{"compound": "bare Ir(111) surface", "system": "band of the symmetric C-H stretch of CH3 bonded to C (the higher in wavenumber of 2 such; one mode per cell) at the reacting site before the step ZnEt* → Zn* + Et* (earlier: ZnEt2 dissociates at its bond to Et), 1.0 nm² cell", "method": "PBEsol", "remark": "such values missed their lab check in r2SCAN+rVV10", "harmonic wavenumber [cm⁻¹]": 2923}
{"compound": "pristine p(2×2)-reconstructed Ge(100) with buckled dimers", "system": "Ta atom (bonded to 5 Cl, and to Ge of the surface) of intact adsorbed TaCl5, coverage 0.78 per nm²", "method": "r2SCAN on r2SCAN+rVV10 geometries", "remark": "less sure, as electrons probably drifted into a level that the hole pulls down", "q_Bader(Ta) with the core hole (hole charge included) [e]": 1.85, "gain in QTAIM electron population of the adsorbate due to the core hole (exaggerates the charge transfer)": 0.76}
{"compound": "the reactant complex of the gas-phase abstraction Al(CH3CH(CH3)O)(CH3)2 + O → Al(CH3CH(CH2)O)(CH3)2 + OH", "system": "triplet", "method": "ωB97M-V//ωB97X-D3(BJ)", "remark": "not checked against measurements", "relative enthalpy ΔH at 298 K (isolated reactants taken as zero) [kJ mol⁻¹]": -145.9}
{"compound": "hydroxylated monoclinic ZrO2(-111) with 4.5 bridging OH per nm²", "system": "recoil ejection of Zr from the surface, kick along the outward normal to the Zr atom, which has 6 Zr-O bonds to the surface and lies 2.05 Å below the highest atom, 1.33 nm² cell at 0 K, one trajectory after a recoil of 23.0 eV", "method": "r2SCAN molecular dynamics", "remark": "may be off, as the trajectory didn't conserve energy well", "ΔE_pot at 90.88 fs [eV]": 13.36, "ΔE_pot at 131.77 fs [eV]": 13.92, "ΔE_pot at 166.27 fs [eV]": 14.81, "ΔE_pot at 192.8 fs [eV]": 15.70}
{"compound": "one F atom on free-standing graphene with a four-atom hole (one C and its three neighbours) whose 6 rim atoms each carry one H", "system": "at the transition state for passing through", "method": "r2SCAN+rVV10", "remark": "within the noise", "3rd highest harmonic frequency of the guest with the sheet frozen, imaginary given as negative [cm⁻¹]": -92}
{"compound": "α-AlF3(01-12), six-coordinated site", "system": "reaction Al(OH)* + 2 F* → Al vacancy + AlF2(OH)(g) at a top Al atom (originally bonded to 6 F), 1.92 nm² cell", "method": "rev-vdW-DF2//r2SCAN+rVV10", "remark": "not checked against measurements", "E_des of the etch product [eV]": 5.21}
{"compound": "amorphous InZnO_x (In/Zn = 1/1)", "system": "In atom (bonded to 6 O; 3.61 Å from the defect) at an O vacancy holding one H (charge +1; as H on metal; the missing O was bonded to 2 In and 2 Zn; nearest metals Zn at 1.9 Å, In at 2.1 Å, Zn at 2.6 Å, In at 3.0 Å and In at 3.6 Å)", "method": "HSE06 on r2SCAN geometries", "remark": "such values missed their lab check, which had only other elements; a learned potential made the glass", "C_Q (e²qQ/h) of ¹¹⁵In [MHz]": 146}
{"compound": "gaseous MgCl(NEtMe)", "system": "name: chloro(ethylmethylamido)magnesium", "method": "ωB97M-V//ωB97X-D3(BJ)", "remark": "not checked against measurements", "VIE [eV]": 7.72, "adiabatic IP [eV]": 7.46, "adiabatic electron affinity (AEA) [eV]": 0.54, "VDE of the anion [eV]": 1.35}
{"compound": "hydroxylated α-Al2O3(0001) with 15.3 bridging OH/nm²", "system": "reaction O-H* + MnCp2 → O-Mn(C5H5)* + CpH (first ligand exchange), 1.37 nm² cell", "method": "r2SCAN+rVV10", "Mn-O internuclear distance across the new bond in the optimized product structure [Å]": 2.04}
{"compound": "diffusion of the interstitial O along the coincidence interface of C54 TiSi2(001) with bcc Ta(110)", "system": "matched at 6:15 surface cells, rotated by 10.7°, Ta strained by 1.6% and 0.2%, with a the shortest axis and c the longest", "method": "r2SCAN", "remark": "this method missed its lab check; an idealized interface; the defect probably lies lower away from the interface", "migration barrier along [110] [eV]": 1.97, "migration activation energy in-plane, at right angles to [110] [eV]": 1.97, "excess migration barrier over bulk for the easiest direction [eV]": 1.51, "migration barrier in the easiest direction minus the bulk's, plus the segregation energy [eV]": -1.31}
{"compound": "wurtzite Al0.67Sc0.33N with Zn on 2.08% of the cation sites and O on 2.08% of the anion sites", "system": "stress-free, one quasi-random Al31Sc16ZnN47O cell, lowest unconstrained path found for polarization reversal in 48 formula units", "method": "PBEsol", "remark": "not checked against measurements", "barrier height for polarization switching [meV per formula unit]": 55.8}
{"compound": "bare AlN(10-10)", "system": "surface N atom (bonded to 3 Al, and to C of the adsorbate; level with the adsorbate-free surface's top heavy atom) beside intact adsorbed Ru(EtCp)2, coverage 0.59 per nm²", "method": "HSE06 ΔSCF on r2SCAN+rVV10 geometries", "remark": "its lab check passed, but had no case like this; partly dissociated, with a bond stretched by over 18%", "binding energy Eb of the nitrogen 1s level with respect to the vacuum level of the surface without adsorbates (calibrated to one measured line) [eV]": 401.91, "EB(N 1s) − EB(substrate N 1s) [eV]": 0.79}
{"compound": "amorphous InGaO_x (In/Ga = 1/1)", "system": "O atom (bonded to 4 In; to 3 In without the defect; 3.82 Å from the defect) at interstitial H (charge +1; as a hydroxyl; nearest metals Ga at 2.3 Å, Ga at 2.5 Å, In at 2.7 Å, In at 2.8 Å and Ga at 3.3 Å)", "method": "HSE06 on r2SCAN geometries", "remark": "such values missed their lab check; a learned potential made the glass; includes a lasting rearrangement of the glass; the sign means little, as η is near 1", "¹⁷O quadrupolar coupling constant C_Q [MHz]": 2.59}
{"compound": "wurtzite Al0.75Sc0.25N with Si on 6.25% of the cation sites and compensating vacancies on 2.08% of the cation sites", "system": "(0001) film at 0% biaxial strain, one quasi-random Al32Sc12Si3N48 cell, lowest unconstrained path found for polarization reversal in 48 formula units", "method": "PBEsol", "remark": "not checked against measurements", "barrier height for polarization switching [meV per formula unit]": 67.3}
{"compound": "AlBr2Cl* → AlBrCl* + Br* on the Al-terminated D0₂₃ ZrAl3(110) surface", "method": "RPBE//rev-vdW-DF2", "remark": "this method puts whole depositions too far uphill", "reaction energy relative to isolated adsorbed species, without coadsorbate interactions [eV]": -0.18}
{"compound": "La2O3(0001) (hexagonal, hydroxylated, 10.0 OH/nm²)", "system": "surface O atom (bonded to 4 La; 3.4 Å below the adsorbate-free surface's top heavy atom) beside reacted ClF3 (split into ClF2 (on La) and F (on La)), coverage 0.83 per nm²", "method": "HSE06 ΔSCF on r2SCAN+rVV10 geometries", "remark": "its lab check passed, but had no case like this; one of several forms of this termination; the surface is metastable, as it has a lower form; the substrate's O line converged slowly; other products may be lower; a little less sure, as it converged slowly", "EB(O 1s) − EB(substrate O 1s) [eV]": -0.31}